{"compound": "trigonal RhCo3Pt2 (10-10)", "space_group": "P-3m1", "system": "d_slab = 9.2 Å", "method": "r²SCAN", "E_vac − EF [eV]": 4.9}
{"compound": "trigonal TiTaW (11-20)", "space_group": "P3m1", "system": "d_slab = 9.0 Å", "method": "r²SCAN+D3(BJ)", "E_vac − EF [eV]": 4.8}
{"compound": "Sc3Ga2N5", "system": "(001) thin film, slab thickness ca. 8 Å, Miller indices {110} in the underlying cubic lattice, As substitution at the outermost N positions", "method": "r²SCAN", "E_vac − EF [eV]": 4.6}
{"compound": "Ag7Cu2", "space_group": "R-3", "system": "(0001) surface, 13.6 Å film", "method": "HISS", "E_vac − EF [eV]": 4.4}
{"compound": "cubic LiBa2RuO6 (110)", "space_group": "Fm-3m", "system": "d_slab = 11.3 Å", "method": "GGA-PBEsol", "remark": "doubtful", "E_vac − EF [eV]": 4.9}
{"compound": "tetragonal Y3PdCu2 (110)", "space_group": "P4/mmm", "system": "d_slab = 9.7 Å", "method": "GGA-PBEsol", "E_vac − EF [eV]": 3.3}
{"compound": "orthorhombic MgScNi (001)", "space_group": "Cmcm", "system": "d_slab = 3.8 Å", "method": "HSEsol", "E_vac − EF [eV]": 3.6}
{"compound": "rhombohedral Ta2NbP3 (10-10)", "space_group": "R32", "system": "d_slab = 6.6 Å", "method": "r²SCAN", "E_vac − EF [eV]": 4.3}
{"compound": "PdAuSb2", "system": "(10-10) film, about 15 Å thick, with As for the outermost Sb", "method": "HSE", "E_vac − EF [eV]": 4.9}
{"compound": "monoclinic HfSTe", "space_group": "Pm", "system": "two-dimensional crystal, 1-layer", "method": "rev-vdW-DF2", "E_vac − EF [eV]": 5.0}
{"compound": "hexagonal HfOsAs (10-10)", "space_group": "P-62m", "system": "d_slab = 11.3 Å", "method": "r²SCAN", "E_vac − EF [eV]": 3.9}
{"compound": "CaMgCu", "space_group": "P-62m", "system": "(10-10) surface, 19.5 Å film", "method": "r²SCAN", "E_vac − EF [eV]": 2.8}
{"compound": "PtCuZn3", "space_group": "C2/c", "system": "(001) surface, 8.7 Å film", "method": "r²SCAN+SOC", "E_vac − EF [eV]": 4.8}
{"compound": "V3Al", "space_group": "Cmmm", "system": "(010) surface, 6.4 Å film", "method": "r²SCAN", "E_vac − EF [eV]": 4.7}
{"compound": "rhombohedral Mg4RhPd2Au (11-20)", "space_group": "R-3m", "system": "d_slab = 11.1 Å", "method": "GGA-PBEsol", "E_vac − EF [eV]": 4.2}
{"compound": "rhombohedral Sc4PdCu2Ga (10-10)", "space_group": "R-3m", "system": "d_slab = 6.6 Å", "method": "r²SCAN+rVV10", "E_vac − EF [eV]": 3.5}
{"compound": "tetragonal Mg3RhCu2 (110)", "space_group": "P4/mmm", "system": "d_slab = 8.9 Å", "method": "rev-vdW-DF2", "E_vac − EF [eV]": 4.2}
{"compound": "Se", "space_group": "Cmcm", "system": "(100) surface, 12.4 Å film", "method": "PBEsol+D3(BJ)", "remark": "doubtful", "E_vac − EF [eV]": 4.7, "measured": "Se (gray, P3121): work function = 5.9 eV (listed as electronic, not thermal, work function)"}
{"compound": "HfPtPd2", "system": "(100) thin film, thickness ≈ 10 Å, indexed as {110} in the underlying tetragonal cell", "method": "r²SCAN", "E_vac − EF [eV]": 4.3}
{"compound": "monoclinic PtTe5 (100)", "space_group": "P2/m", "system": "d_slab = 15.3 Å", "method": "vdW-DF3-opt2", "E_vac − EF [eV]": 5.0}
{"compound": "CoPtNiAl", "space_group": "R3m", "system": "(11-20) surface, 8.1 Å film", "method": "DFT-LDA", "E_vac − EF [eV]": 4.9}
{"compound": "Ba2La4As3N2", "space_group": "I4/mmm", "system": "(101) surface, 9.5 Å film", "method": "r²SCAN", "E_vac − EF [eV]": 2.2}
{"compound": "monoclinic Pd5AuIn6 (001)", "space_group": "P2/m", "system": "d_slab = 7.0 Å", "method": "r²SCAN", "E_vac − EF [eV]": 4.5}
{"compound": "Mo2C", "space_group": "R-3m", "system": "(11-20) surface, 5.9 Å film", "method": "GGA-PBEsol", "E_vac − EF [eV]": 4.1, "measured": "Mo2C (phase not stated): work function = 4.74 eV"}